Computed values

Calculations on the point defect Ir_{Si} in beta-silicon nitride (P6_3/m, hexagonal) (charge 0, spin 1/2, about Cs symmetry, nucleus: N with 2 Si at 1.71 Å and 1 Ir at 1.86 Å, 1.86 Å from the atom with the most spin) with HSE yield a principal ¹⁴N hyperfine value (smallest in size) of 5.71 MHz, a principal ¹⁴N hyperfine value (middle in size) of 8.75 MHz, a principal ¹⁴N hyperfine value (largest in size) of 22.8 MHz and a core-polarization part of the isotropic ¹⁴N hyperfine coupling of -3.01 MHz.

With HSE, we obtain for the point defect Pt_{Al} in 2H-aluminum nitride (charge 0, spin 3/2, about C3v symmetry, nucleus: N with 4 Al at 1.89 to 1.91 Å, 3.11 Å from the atom with the most spin) a principal ¹⁴N hyperfine value (smallest in size) of 1.51 MHz, a principal ¹⁴N hyperfine value (middle in size) of 1.51 MHz, a principal ¹⁴N hyperfine value (largest in size) of 2.99 MHz and a core-polarization part of the isotropic ¹⁴N hyperfine coupling of -0.42 MHz.

With HSE, we obtain for a nearest-neighbor Fe_{Ga}–Be_{Ga} pair in hexagonal gallium(III) nitride (charge -1, spin 5/2, about C1 symmetry, nucleus: N with 3 Ga at 1.94 to 1.95 Å and 1 Fe at 1.98 Å, 1.98 Å from the atom with the most spin) a principal ¹⁴N hyperfine value (smallest in size) of 4.10 MHz, a principal ¹⁴N hyperfine value (middle in size) of 4.17 MHz, a principal ¹⁴N hyperfine value (largest in size) of 7.02 MHz and a core-polarization part of the isotropic ¹⁴N hyperfine coupling of -1.44 MHz.

Calculations on a nearest-neighbor Va_{Y}–N_{O} pair in bixbyite yttrium(III) oxide (charge +1, spin 1/2, on the Y site with 6 O at a mean 2.28 Å, about C1 symmetry, nucleus: N with 2 O at 1.36 Å and 2 Y at 2.87 to 2.94 Å, part of the defect and with the most spin) with HSE yield a principal ¹⁴N hyperfine value (smallest in size) of 3.16 MHz, a principal ¹⁴N hyperfine value (middle in size) of 4.93 MHz, a principal ¹⁴N hyperfine value (largest in size) of 122 MHz and a core-polarization part of the isotropic ¹⁴N hyperfine coupling of -38.3 MHz.

With HSE, we obtain for N on O's site next to Sc on Hf's site in HfO2 (Pca21) (charge +3, spin 1/2, on the O site with 3 Hf at a mean 2.10 Å, about C1 symmetry, nucleus: N with 2 O at 1.34 to 1.35 Å, 1 Sc at 2.29 Å and 1 Hf at 2.30 Å, part of the defect and with the most spin) (remark: the electron may be partly the host's own) a principal ¹⁴N hyperfine value (smallest in size) of -1.51 MHz, a principal ¹⁴N hyperfine value (middle in size) of -2.95 MHz, a principal ¹⁴N hyperfine value (largest in size) of 103 MHz and a core-polarization part of the isotropic ¹⁴N hyperfine coupling of -34.6 MHz.

Calculations on a nearest-neighbor Mg_{B}–Mg_{B} pair in BN (boron nitride) (F-43m, cubic) (charge -1, spin 1/2, about C2v symmetry, nucleus: N with 3 B at 1.51 to 1.53 Å and 1 Mg at 1.84 Å, 2.75 Å from the atom with the most spin, mean of 2 alike) with HSE yield a principal ¹⁴N hyperfine value (smallest in size) of -0.21 MHz, a principal ¹⁴N hyperfine value (middle in size) of -0.26 MHz, a principal ¹⁴N hyperfine value (largest in size) of 16.4 MHz and a core-polarization part of the isotropic ¹⁴N hyperfine coupling of -5.42 MHz.